Calculated properties

Within PBEsol+DMFT, CsVS2 (space group C2/c) (-1% uniaxial strain along [010]) is found to have a largest screened d-shell local moment in the paramagnetic phase of 0.786 Bohr magnetons, a largest instantaneous d-shell magnetic moment of 1.845 Bohr magnetons and a quasiparticle mass renormalization of 2.005. Within PBEsol+DMFT, Al3MnRh2 (space group P4/mmm, No. 123) (+1.5% biaxial strain in the (001) plane) is found to have a largest screened d-shell local moment in the paramagnetic phase of 2.373 Bohr magnetons and a largest instantaneous d-shell magnetic moment of 2.849 Bohr magnetons. MoN2Zn (space group P6_3mc, No. 186) (+1% biaxial strain in the (10-10) plane) was studied in PBEsol+DMFT, where its largest screened d-shell local moment in the paramagnetic phase equals 0.031 Bohr magnetons and its largest instantaneous d-shell magnetic moment equals 1.660 Bohr magnetons. 1T-vanadium ditelluride (space group P-3m1, No. 164) (-4.5% biaxial strain in the (0001) plane) was studied in PBEsol+DMFT, where its largest screened d-shell local moment in the paramagnetic phase equals 0.905 Bohr magnetons, its largest instantaneous d-shell magnetic moment equals 2.111 Bohr magnetons and its quasiparticle mass renormalization equals 1.882. Within PBEsol+DMFT, Al2Co2Si (space group P-3m1, No. 164) is found to have a largest screened d-shell local moment in the paramagnetic phase of 0.105 Bohr magnetons, a largest instantaneous d-shell magnetic moment of 1.312 Bohr magnetons and a quasiparticle mass renormalization of 1.263. MnS4Sn (space group P2/m, No. 10) (+3% shear strain between [010] and [001]) was studied in PBEsol+DMFT, where its largest screened d-shell local moment in the paramagnetic phase equals 3.104 Bohr magnetons and its largest instantaneous d-shell magnetic moment equals 3.343 Bohr magnetons. SrNiGe3 (space group I4mm) was studied in PBEsol+DMFT, where its largest screened d-shell local moment in the paramagnetic phase equals 0.033 Bohr magnetons, its largest instantaneous d-shell magnetic moment equals 0.973 Bohr magnetons and its quasiparticle mass renormalization equals 1.077. Cl6CsMoNa (space group P312, No. 149) (+1.2% biaxial strain in the (0001) plane) was studied in PBEsol+DMFT, where its largest screened d-shell local moment in the paramagnetic phase equals 1.876 Bohr magnetons and its largest instantaneous d-shell magnetic moment equals 2.263 Bohr magnetons. Within PBEsol+DMFT, Ru3Si (space group P4/mmm, No. 123) is found to have a largest screened d-shell local moment in the paramagnetic phase of 0.158 Bohr magnetons, a largest instantaneous d-shell magnetic moment of 1.615 Bohr magnetons and a quasiparticle mass renormalization of 1.199. Al2PtRh (space group Pmmm, No. 47) was studied in PBEsol+DMFT, where its largest screened d-shell local moment in the paramagnetic phase equals 0.036 Bohr magnetons, its largest instantaneous d-shell magnetic moment equals 1.109 Bohr magnetons and its quasiparticle mass renormalization equals 1.028. Within PBEsol+DMFT, V2W (space group Fd-3m, No. 227) is found to have a largest screened d-shell local moment in the paramagnetic phase of 0.085 Bohr magnetons, a largest instantaneous d-shell magnetic moment of 1.840 Bohr magnetons and a quasiparticle mass renormalization of 1.160. Within PBEsol+DMFT, LaNi2Ga (space group P63/mmc) is found to have a largest screened d-shell local moment in the paramagnetic phase of 0.065 Bohr magnetons, a largest instantaneous d-shell magnetic moment of 0.995 Bohr magnetons and a quasiparticle mass renormalization of 1.212. Nb3Pt2Ta3 (space group Pmm2, No. 25) was studied in PBEsol+DMFT, where its largest screened d-shell local moment in the paramagnetic phase equals 0.161 Bohr magnetons, its largest instantaneous d-shell magnetic moment equals 1.735 Bohr magnetons and its quasiparticle mass renormalization equals 1.071. FeV (space group Pm-3m, No. 221) (-3% biaxial strain in the (001) plane, other dimensions held) was studied in PBEsol+DMFT, where its largest screened d-shell local moment in the paramagnetic phase equals 0.800 Bohr magnetons, its largest instantaneous d-shell magnetic moment equals 1.893 Bohr magnetons and its quasiparticle mass renormalization equals 1.941. FeLiO6Pb2 (space group R3, No. 146) was studied in PBEsol+DMFT, where its largest screened d-shell local moment in the paramagnetic phase equals 1.333 Bohr magnetons, its largest instantaneous d-shell magnetic moment equals 1.912 Bohr magnetons and its quasiparticle mass renormalization equals 3.266. Within PBEsol+DMFT, VW (space group Fd-3m) is found to have a largest screened d-shell local moment in the paramagnetic phase of 0.213 Bohr magnetons, a largest instantaneous d-shell magnetic moment of 1.848 Bohr magnetons and a quasiparticle mass renormalization of 1.203. Within PBEsol+DMFT, 2H-BaNiO3 (space group P63/mmc) is found to have a largest screened d-shell local moment in the paramagnetic phase of 0.027 Bohr magnetons and a largest instantaneous d-shell magnetic moment of 1.181 Bohr magnetons. NiO4Pt (space group P2/m, No. 10) was studied in PBEsol+DMFT, where its largest screened d-shell local moment in the paramagnetic phase equals 0.077 Bohr magnetons and its largest instantaneous d-shell magnetic moment equals 1.217 Bohr magnetons. Within PBEsol+DMFT, Au2CoIrSr8 (space group I4/mmm, No. 139) is found to have a largest screened d-shell local moment in the paramagnetic phase of 0.816 Bohr magnetons, a largest instantaneous d-shell magnetic moment of 1.265 Bohr magnetons and a quasiparticle mass renormalization of 1.740. VCrC (space group P3m1) was studied in PBEsol+DMFT, where its largest screened d-shell local moment in the paramagnetic phase equals 0.177 Bohr magnetons, its largest instantaneous d-shell magnetic moment equals 1.921 Bohr magnetons and its quasiparticle mass renormalization equals 1.235. Within PBEsol+DMFT, CoLu2MgO6 (space group R-3, No. 148) is found to have a largest screened d-shell local moment in the paramagnetic phase of 0.991 Bohr magnetons and a largest instantaneous d-shell magnetic moment of 1.532 Bohr magnetons. Within PBEsol+DMFT, Ca2GaRu2Si (space group P4mm, No. 99) is found to have a largest screened d-shell local moment in the paramagnetic phase of 0.075 Bohr magnetons, a largest instantaneous d-shell magnetic moment of 1.384 Bohr magnetons and a quasiparticle mass renormalization of 1.081. Within PBEsol+DMFT, Ni2Te (space group P6_3/mmc, No. 194) is found to have a largest screened d-shell local moment in the paramagnetic phase of 0.106 Bohr magnetons, a largest instantaneous d-shell magnetic moment of 0.972 Bohr magnetons and a quasiparticle mass renormalization of 1.483. CaNiCuSi2 (space group I-4m2) was studied in PBEsol+DMFT, where its largest screened d-shell local moment in the paramagnetic phase equals 0.064 Bohr magnetons, its largest instantaneous d-shell magnetic moment equals 0.961 Bohr magnetons and its quasiparticle mass renormalization equals 1.107. Within PBEsol+DMFT, Cu3V (space group I4/mmm, No. 139) (on the lattice of VNi3) is found to have a largest screened d-shell local moment in the paramagnetic phase of 2.229 Bohr magnetons and a largest instantaneous d-shell magnetic moment of 2.774 Bohr magnetons. Within PBEsol+DMFT, NaRhTe2 (space group R-3m, No. 166) is found to have a largest screened d-shell local moment in the paramagnetic phase of 0.000 Bohr magnetons and a largest instantaneous d-shell magnetic moment of 1.131 Bohr magnetons. CoNb3 (space group Pm-3n, No. 223) was studied in PBEsol+DMFT, where its largest screened d-shell local moment in the paramagnetic phase equals 0.262 Bohr magnetons, its largest instantaneous d-shell magnetic moment equals 1.738 Bohr magnetons and its quasiparticle mass renormalization equals 1.289. NiCu2Sn4 (space group C2/m) (+1% uniaxial strain along [001]) was studied in PBEsol+DMFT, where its largest screened d-shell local moment in the paramagnetic phase equals 0.018 Bohr magnetons, its largest instantaneous d-shell magnetic moment equals 0.938 Bohr magnetons and its quasiparticle mass renormalization equals 1.055. Within PBEsol+DMFT, VSi2 (vanadium disilicide) (space group Cmcm, No. 63) (on the lattice of TiSi2) is found to have a largest screened d-shell local moment in the paramagnetic phase of 0.272 Bohr magnetons, a largest instantaneous d-shell magnetic moment of 1.864 Bohr magnetons and a quasiparticle mass renormalization of 1.263. Ir3Co (space group Pm-3m) was studied in PBEsol+DMFT, where its largest screened d-shell local moment in the paramagnetic phase equals 0.405 Bohr magnetons, its largest instantaneous d-shell magnetic moment equals 1.533 Bohr magnetons and its quasiparticle mass renormalization equals 1.212. Within PBEsol+DMFT, Ba2MnO6Zr (space group Fm-3m, No. 225) (remark: not the ground state) is found to have a largest screened d-shell local moment in the paramagnetic phase of 2.978 Bohr magnetons and a largest instantaneous d-shell magnetic moment of 3.180 Bohr magnetons. Within PBEsol+DMFT, AgHf2Mo (space group P4/mmm, No. 123) is found to have a largest screened d-shell local moment in the paramagnetic phase of 0.087 Bohr magnetons, a largest instantaneous d-shell magnetic moment of 1.689 Bohr magnetons and a quasiparticle mass renormalization of 1.035.